## rhombohedral BeCuAs (No. 166)
r2SCAN results
D_calc: 5.790 g/cm^3
average nearest-neighbor distance ⟨dNN⟩: 2.369 angstrom
cell length a: 3.898 angstrom
lattice parameter c: 19.29 angstrom
mean As-site bond distance (CN = 8): 2.404 angstrom

## Mg3CaO4 (Pmmm)
r2SCAN results
D_calc: 3.496 g/cm^3
average nearest-neighbor distance ⟨dNN⟩: 2.128 angstrom
cell length a: 3.064 angstrom
unit-cell parameter b: 4.428 angstrom
lattice parameter c: 6.197 angstrom
mean Ca-site bond distance (CN = 6): 2.264 angstrom

## orthorhombic SrSnPbTe₃ (No. 44)
r2SCAN results
D_calc: 6.259 g/cm^3
average nearest-neighbor distance ⟨dNN⟩: 3.243 angstrom
cell length a: 4.634 angstrom
unit-cell parameter b: 6.536 angstrom
lattice parameter c: 13.95 angstrom
mean Sr-site bond distance (CN = 6): 3.314 angstrom

## monoclinic Ta₂NbV₃AsP₅ (No. 8)
r2SCAN results
D_calc: 7.817 g/cm^3
average nearest-neighbor distance ⟨dNN⟩: 2.441 angstrom
cell length a: 11.59 angstrom
unit-cell parameter b: 3.256 angstrom
lattice parameter c: 9.829 angstrom
∠(a, c) of the conventional cell: 106.4 deg

## delafossite AgAlO₂ (No. 166)
r2SCAN results
D_calc: 6.292 g/cm^3
average nearest-neighbor distance ⟨dNN⟩: 1.966 angstrom
cell length a: 2.880 angstrom
lattice parameter c: 18.39 angstrom
minimum Ag–neighbor distance d_min: 2.111 angstrom
lab value: a = 2.89, c = 18.27 Å

## triclinic ordered Mg₀.₂Zn₀.₈Te₀.₆Se₀.₄ (No. 1)
r2SCAN results
D_calc: 5.087 g/cm^3
average nearest-neighbor distance ⟨dNN⟩: 2.536 angstrom
cell length a: 6.002 angstrom
unit-cell parameter b: 7.324 angstrom
lattice parameter c: 7.353 angstrom
average distance from Se to its 4 nearest neighbors: 2.495 angstrom

## cubic BaPt₄Cd (No. 216), (001)-plane biaxial strain: -2%
r2SCAN results
D_calc: 14.82 g/cm^3
average nearest-neighbor distance ⟨dNN⟩: 2.830 angstrom
minimum first-shell coordination distance d_min of Ba: 3.181 angstrom
longest Ba bond length in the first coordination shell: 3.348 angstrom
lattice strain perpendicular to the (001) planes: 2.317 %

## monoclinic Ru₂O₃ (No. 15)
PBEsol results
D_calc: 8.100 g/cm^3
average nearest-neighbor distance ⟨dNN⟩: 1.996 angstrom
cell length a: 9.001 angstrom
unit-cell parameter b: 4.827 angstrom
lattice parameter c: 5.641 angstrom
∠(a, c) of the conventional cell: 123.2 deg